Computed values

When ZnSe is calculated with LDA (VWN), the harmonic average of the effective mass of holes over crystal directions is 0.203 mₑ. Experimentally, ZnSe (F-43m) has a hole mass of 0.6 m_e (zincblende, 300 K).
When RuFe3C4 in R3 (-0.75% biaxial strain in the (11-20) plane) is calculated with GLLB-SC (remark: doubtful: the k-points may have missed a band edge, or a crossing of bands), the harmonic average of the effective mass of holes over crystal directions is 1.887 mₑ.
When paraelectric TaLiO3 is calculated with r2SCAN, the harmonic average of the effective mass of holes over crystal directions is 1.706 mₑ.
We ran mBJ on GaAl6BN8 in P-42m (remark: doubtful) and found that its harmonic average of the effective mass of holes over crystal directions is 1.293 mₑ.
When an ultrathin sheet of Sb2SeTe2 is calculated with LDA, the harmonic average of the effective mass of holes over crystal directions is 0.529 mₑ.
We ran LDA on TaScPb2O6 in P4/mmm (remark: doubtful) and found that its harmonic average of the effective mass of holes over crystal directions is 0.464 mₑ.
When ordered InGa0.5Al0.5O3 in P-6m2 (+1.6% uniaxial strain along [0001], other dimensions held) is calculated with PBE (remark: doubtful), the harmonic average of the effective mass of holes over crystal directions is 2.027 mₑ.
We ran PBEsol on ordered Hf0.5Zr0.5SiO4 in I-4 (+2% uniaxial strain along [001]) and found that its harmonic average of the effective mass of holes over crystal directions is 1.514 mₑ, its strain energy E_s is 3.006 meV per atom and its σ (uniaxial, tension positive) is 5.059 GPa.
When ordered Sn0.5Ge0.5C7 in P-42m is calculated with r2SCAN+rVV10+SOC, the harmonic average of the effective mass of holes over crystal directions is 0.349 mₑ.
When MgZn2O3 in Cm (+2.4% uniaxial strain along [100], other dimensions held) is calculated with PBE (remark: doubtful: the differences between the cells may be largely numerical noise or rounding), the harmonic average of the effective mass of holes over crystal directions is 0.742 mₑ.
We ran LDA on GeSi2N4 in Cc (+1% uniaxial strain along [010], other dimensions held) (remark: doubtful) and found that its harmonic average of the effective mass of holes over crystal directions is 1.330 mₑ.
When Ga5P2As2Sb in R3m is calculated with r2SCAN (remark: doubtful: the gap is so narrow that the bands may be inverted), the harmonic average of the effective mass of holes over crystal directions is 0.176 mₑ.
We ran LDA on a sheet of GaS (remark: doubtful) and found that its harmonic average of the effective mass of holes over crystal directions is 2.666 mₑ.
We ran PBEsol on GeSc2Se2Te2 in Imm2 (remark: doubtful: the gap is so narrow that the bands may be inverted) and found that its harmonic average of the effective mass of holes over crystal directions is 0.245 mₑ.
We ran PBEsol on ordered In1.5Al0.5O3 in R3 (+1.8% shear strain between [1-100] and [0001]) (remark: doubtful) and found that its harmonic average of the effective mass of holes over crystal directions is 1.657 mₑ.
We ran r2SCAN on ordered ScIn0.5Ga0.5O3 in R3 (+1.5% biaxial strain in the (0001) plane, other dimensions held) (remark: doubtful) and found that its harmonic average of the effective mass of holes over crystal directions is 2.427 mₑ.
When MgPbSeTe in R3m is calculated with AM05, the harmonic average of the effective mass of holes over crystal directions is 0.279 mₑ.
When AlYN2 in P4/mmm is calculated with PW91, the harmonic average of the effective mass of holes over crystal directions is 0.236 mₑ.
When ordered AlSe0.5S0.5 in P-6m2 is calculated with PBE+D3, the harmonic average of the effective mass of holes over crystal directions is 0.557 mₑ, the isotropic shear modulus μ (Hill approximation) is 19.08 GPa, the Young's modulus (Voigt–Reuss–Hill average) is 48.07 GPa, the stiffness matrix element C11 is 101.0 GPa and the stiffness matrix element C12 is 26.19 GPa.
When Ga4Al2P3As3 in P3m1 (+0.5% uniaxial strain along [11-20]) is calculated with r2SCAN, the harmonic average of the effective mass of holes over crystal directions is 0.270 mₑ, the strain energy E_s is 0.204 meV per atom and the σ (uniaxial, tension positive) is 0.664 GPa.
When ordered Si0.75Ge0.25O2 in C2 is calculated with PBEsol, the harmonic average of the effective mass of holes over crystal directions is 2.408 mₑ.
We ran rSCAN on GaB2N3 in Imm2 (remark: doubtful) and found that its harmonic average of the effective mass of holes over crystal directions is 0.692 mₑ.
When GaInZn3O6 in R3m (+3.6% biaxial strain in the (0001) plane, other dimensions held) is calculated with PBEsol (remark: doubtful: the differences between the cells may be largely numerical noise or rounding), the harmonic average of the effective mass of holes over crystal directions is 0.844 mₑ.
When SiWO5 in Pm (+1.5% biaxial strain in the (001) plane) is calculated with rev-vdW-DF2 (remark: doubtful), the harmonic average of the effective mass of holes over crystal directions is 3.563 mₑ.